Computed values

We ran mBJ on tetragonal Mg4 Te5 Zn1 (I-4m2) and found that its CBM effective mass is 0.26 m_0.

We ran DFT (PBEsol) on galena (PbS) (Fm-3m) (remark: doubtful: the gap is so narrow that the bands may be inverted) and found that its CBM effective mass is 0.11 m_0. Experimentally, it has an electron mass of 0.16 m_e (halite).

We ran r²SCAN+D3(BJ) on Sc3Al2GaN6 (P3m1) and found that its CBM effective mass is 0.30 m_0.

We ran DFT (PBEsol) on rhombohedral Ba1 H2 Pd1 (R-3m) and found that its CBM effective mass is 0.30 m_0.

We ran r²SCAN+rVV10 on triclinic Ga2 Mg1 S1 Se1 Te2 (P1) (remark: doubtful) and found that its CBM effective mass is 0.25 m_0.

We ran revTPSS on RbKZn2Sb2 (P-3m1) and found that its CBM effective mass is 0.06 m_0.

We ran optB88-vdW on trigonal In1 K1 O8 W2 (P-3m1) (remark: doubtful) and found that its CBM effective mass is 1.54 m_0.

We ran DFT-LDA on LaAg2InO4 (P-3m1) and found that its CBM effective mass is 0.36 m_0.

We ran HISS+SOC on Cs2ThSnS4 (P2/m) and found that its CBM effective mass is 0.59 m_0.

When orthorhombic Ca1 In1 Sc1 Se3 (Cmcm) is calculated with DFT (PBEsol), the CBM effective mass is 0.58 m_0.

We ran LMBJ on tetragonal Cs1 F1 Hg1 (P4/nmm) and found that its CBM effective mass is 0.27 m_0.

When rhombohedral F6 Na1 Rb2 Tl1 (R-3) is calculated with r2SCAN meta-GGA, the CBM effective mass is 0.75 m_0.

When tetragonal Be1 S4 Zn3 (P-4m2) is calculated with r2SCAN meta-GGA, the CBM effective mass is 0.24 m_0.

We ran DFT-LDA on monoclinic Li1 Lu2 O6 Ta1 (P21/c) and found that its CBM effective mass is 1.20 m_0.

We ran SCAN on trigonal As1 K1 S2 (P-3m1) and found that its CBM effective mass is 0.23 m_0.

When trigonal S2 Se4 Zr3 (P3m1) is calculated with r²SCAN+rVV10, the CBM effective mass is 0.56 m_0.

When monoclinic Au2 F8 Mg1 (C2/m) is calculated with r²SCAN+D3(BJ) (remark: doubtful), the CBM effective mass is 1.22 m_0.

When tetragonal Ac2 Mg1 O4 (I4/mmm) is calculated with r2SCAN meta-GGA, the CBM effective mass is 0.49 m_0.

When triclinic As1 P11 Sr4 (P1) is calculated with r²SCAN+D4+SOC (remark: doubtful), the CBM effective mass is 0.66 m_0.

When rhombohedral C4 Hf1 Si3 (R3m) is calculated with DFT (PBEsol), the CBM effective mass is 0.72 m_0.

When rhombohedral Bi2 Ca1 O6 Sn1 (R3) is calculated with r²SCAN+D3(BJ)-ATM, the CBM effective mass is 0.93 m_0.

When Ca2Br3F (Pn-3m) is calculated with r²SCAN+D3(BJ)-ATM, the CBM effective mass is 0.75 m_0.

When triclinic Al3 Gd1 La2 Te6 (P1) is calculated with r2SCAN meta-GGA (remark: doubtful), the CBM effective mass is 0.45 m_0.

We ran AM05 on orthorhombic H5 K1 Mg1 Na2 (Immm) and found that its CBM effective mass is 0.51 m_0.